hexagonal ordered ZrSb0.5P0.5(11-20) slab (space group P63/mmc), 3.8 Å film by BEEF-vdW → D(E) averaged from about 0.2 eV below to about 0.2 eV above E_F 0.565 states/eV per atom